{"compound": "4H-SiC", "space_group": "P63mc", "system": "S on Si's site, 4H polytype, charge -1, spin 1/2, on the quasi-cubic site of Si, about Cs symmetry, nucleus: Si with 4 C at 1.88 to 1.89 Å, 1.88 Å from the atom with the most spin, mean of 2 alike", "method": "hybrid DFT (HSE06)", "remark": "the isotropic part lacks core polarization", "isotropic part of the ²⁹Si hyperfine tensor [MHz]": 9.91, "b(²⁹Si) (A∥ = a + 2b) [MHz]": -1.07}
{"compound": "gaseous PBr", "system": "name: phosphorus monobromide", "method": "binary-encounter-Bethe (BEB) theory on G0W0 levels//ωB97X-D3(BJ)", "remark": "not checked against measurements", "k_ion (Maxwellian electrons, k_BT = 2 eV) [m³/s]": 3.6e-16, "k_ion (Maxwellian electrons, k_BT = 3 eV) [m³/s]": 2.7e-15, "k_ion (Maxwellian electrons, k_BT = 5 eV) [m³/s]": 1.5e-14, "k_ion (Maxwellian electrons, k_BT = 10 eV) [m³/s]": 7e-14}
{"compound": "the aqueous cleavage of the Si-O bond of SiF3-OSn(OH)3 (a cluster model of a silicate of Sn) by HF2⁻", "system": "3 further explicit waters, etchant at 1 mol/L, associative path", "method": "ωB97M-V/C-PCM//B3LYP-D4", "remark": "this method missed its lab check; includes the metal's uptake of water; the metal may hold too few waters; forms with a further bridge, which can be much lower, were left out", "Gibbs energy of the third reaction intermediate (adduct) minus the summed Gibbs energies of the individual reactants at 25 °C [kJ mol⁻¹]": -76.4, "ΔG_IM4 relative to the sum of the isolated reactants (adduct, T = 25 °C) [kJ mol⁻¹]": -77.2, "Gibbs energy change from the separated reactants to the fifth transition state (Si–O bond rupture) at 25 °C [kJ mol⁻¹]": -48.8, "Gibbs energy ΔG of the post-reactive complex relative to the reactants at infinite separation (25 °C) [kJ mol⁻¹]": -90.8}
{"compound": "hydroxylated α-Al2O3(0001) (15.3 bridging OH/nm²)", "system": "gain peak (mostly the O-H stretch of hydrogen-bonded OH bonded to two Al and Hf; the higher in wavenumber of 2 such) in the infrared difference spectrum (after less before, reacting groups only, field normal to the surface, 20 cm-1 line width) of the step O-H* + HfBr4 → O-HfBr3* + HBr, lateral cell size 1.4 nm²", "method": "r²SCAN+rVV10", "remark": "not checked against measurements; the product may have lower forms", "IR intensity gain per cell, expressed as a single line of equal peak height [km/mol]": 6.5}
{"compound": "monolayer SiGeSeTe in the SnS structure (Si, Se above, Ge, Te below)", "system": "uniform P reversal, clamped lattice", "method": "r²SCAN+rVV10", "remark": "not checked against measurements; the gap closes away from the polar form, so it's sensitive to the k-mesh", "barrier to polarisation reversal [meV per 4-atom cell]": 513.95}
{"compound": "S diffusion along the coincidence interface of Ru(0001) with Si-terminated 3C-SiC(111)", "system": "4:3 surface unit cells, twist angle 30°, in-plane strain in SiC of 1.4% and 1.4%", "method": "DFT (r2SCAN)", "remark": "this method missed its lab check; an idealized interface", "energy of the segregated solute minus that at its most stable site in bulk Ru [eV]": -1.42}
{"compound": "a single Zr adatom at a close-packed step of Pt(100)", "method": "transition-state theory on RPBE with r²SCAN+rVV10's prefactor", "remark": "the same calculation in r2SCAN+rVV10 missed its lab check on barriers; the adatom is metastable, as it's lower once it enters or rearranges the surface", "jump rate per path parallel to the step at its foot, 25 °C [s⁻¹]": 0.31, "jump rate per path parallel to the step at its foot, 100 °C [s⁻¹]": 140, "jump rate per path parallel to the step at its foot, 250 °C [s⁻¹]": 140000, "jump rate per path parallel to the step at its foot, 400 °C [s⁻¹]": 6.4e+06}
{"compound": "a-HfO2-coated a-InGaZnO4", "system": "O atom (bonded to 3 Hf at 2.09 to 2.11 Å; 2.2 Å into the amorphous HfO2 from the interface) in a stack", "method": "r²SCAN ΔSCF on HSE06 geometries", "remark": "atoms' shifts narrowly missed their lab check; one small model of the interface", "core-level shift (CLS) of O 1s from its mean binding energy at interior sites of the amorphous HfO2 [eV]": -0.14}
{"compound": "vitreous TiSi2O6", "system": "one Ar atom, at one cell's bottleneck, in a ring of 2 Ti, 4 Si and 6 O atoms, centred 2.19 Å from the nearest atom of the undisturbed glass, closest contact Ar to O 2.67 Å", "method": "r²SCAN+rVV10", "remark": "not checked against measurements; a learned potential made the glass; bonds of the glass change", "permeation activation energy E_P (maximum along the most favorable pathway through the glass, measured from the free gas) [eV]": 1.15, "activation energy for diffusion, from the most stable site to the top of the easiest path through the glass [eV]": 1.41, "ZPE-corrected minus uncorrected permeation barrier [eV]": 0.03}
{"compound": "hydroxylated β-Ga2O3(010), with 5.8 terminal OH and 5.8 bridging OH per nm²", "system": "reaction O-H* + ZrCp(NMe2)3 → O-Zr(C5H5)(NMe2)2* + HNMe2 (first ligand exchange), 1.37 nm² cell", "method": "r²SCAN+rVV10", "remark": "this method missed its lab check on barriers; a barrierless path may exist; a lower path may exist; the path ends above the lowest product, and the step's own rise may be far lower", "overall energy barrier including desorption (largest rise from any state to a later one) [eV]": 0.31}
{"compound": "Cu (copper)", "space_group": "#225", "system": "vacancy-assisted Sb migration, on the Cu sublattice, in a pair with one Cu vacancy", "method": "DFT (r2SCAN)", "remark": "not checked against measurements", "migration barrier in all three dimensions [eV]": 0.90, "energy of the highest solute–vacancy exchange transition state above the lowest-energy solute–vacancy pair [eV]": 0.56, "vacancy–solute binding energy, positive for attraction [eV]": 0.44}
{"compound": "Al(CH3)3F* fragmentation step giving Al(CH3)2F* + CH3* on a RuAl(110) slab with an Al/Ru mixed termination", "method": "harmonic transition-state theory on rev-vdW-DF2", "remark": "this method missed its lab check on barriers", "log10 k_b (s⁻¹ per site, unit coverages) at 300 °C": 3.5}